{"compound": "boron arsenide (BAs)", "space_group": "F-43m", "system": "stretched along [100], otherwise unconstrained", "method": "r2SCAN", "separation of the boron–arsenic neighbours most extended by the load at 12.5% applied tensile strain [Å]": 2.145, "separation of the boron–arsenic neighbours most extended by the load at 15% applied tensile strain [Å]": 2.162, "separation of the boron–arsenic neighbours most extended by the load at 17.5% applied tensile strain [Å]": 2.182, "separation of the boron–arsenic neighbours most extended by the load at 20% applied tensile strain [Å]": 2.202, "separation of the boron–arsenic neighbours most extended by the load at 22.5% applied tensile strain [Å]": 2.223, "separation of the boron–arsenic neighbours most extended by the load at 25% applied tensile strain [Å]": 2.245}